First-principles data

| formula | case | functional | remark | result |
|---|---|---|---|---|
| Si dangling bond bonded to two Si atoms and one Ge atom near the SiO2/strained Si0.5Ge0.5(001) interface, Si0.5Ge0.5 at the in-plane lattice constant of Si | 0.8 Å into the Si0.5Ge0.5 from interface 2, total charge 0, reaction: Si-H + NH3 → Si-NH2 + H2 | RPBE | one path at one site in one model; may include a change elsewhere in the stack; not checked against measurements | Ea,fwd 0.98 eV; Ea,rev 1.01 eV; reaction energy -0.02 eV |
| V_O near the interface of SiO2 on Si0.75Ge0.25(001), Si0.75Ge0.25 lattice-matched in plane to Si | 5.7 Å into the amorphous SiO2 from interface 1, total charge 0, reaction: Si-Si + HF → Si-F + H-Si | HISS | one path at one site in one model; an end point may not be fully relaxed; the reactants have a lower arrangement; not checked against measurements | Ea,fwd 1.35 eV; reaction energy -3.01 eV |
| threefold-coordinated Si atom (two Si neighbors, one O neighbor, one dangling bond) near the substrate interface in Si(001)/SiO2/HfO2 model 2 | 0.5 Å into the Si from interface 1, the upper (001) face of Si against SiO2, total charge 0, reaction: Si• + H2O → Si-OH + H | hybrid DFT (HSE06) | one path at one site in one model; the released atom ends up bonded, not free; not checked against measurements | Ea,fwd 0.44 eV; Ea,rev 2.07 eV; reaction energy -1.63 eV |
| a regular As-As bond near the interface of Al2O3 on As-terminated In0.5Ga0.5As(001) | 1.2 Å into the In0.5Ga0.5As from interface 1, the upper As-terminated (001) face of In0.5Ga0.5As against Al2O3, total charge 0, reaction: among the atoms of As-As + HCl, a step that breaks As-As and As-H and forms As-As and As-H | DFT (r2SCAN) | one path at one site in one model; a more direct path may be much lower; not checked against measurements | Ea,fwd 1.65 eV; Ea,rev 2.43 eV |
| threefold-coordinated Ge atom with one dangling bond and three Ge neighbours, near the interface between GeO2 and Ge(001) | 0.9 Å into the Ge from interface 1, total charge 0, reaction: Ge-H → bare Ge + H on a nearby anion | RPBE | one path at one site in one model; not checked against measurements | Ea,fwd 0.37 eV; Ea,rev 0.17 eV; reaction energy 0.20 eV |
| threefold As with two Ga and one As neighbour, carrying a dangling bond, near the interface of Al2O3 on As-terminated GaAs(001) | 1.2 Å into the GaAs from interface 1, the upper As-terminated (001) face of GaAs against Al2O3, total charge 0, reaction: As-H → bare As + H in a nearby bond | HISS | one path at one site in one model; the bonds that change differ from those named; an end point may not be fully relaxed; the climb out of an intermediate well exceeds this barrier; more than one step, with one saddle converged; not checked against measurements | Ea,fwd 1.27 eV |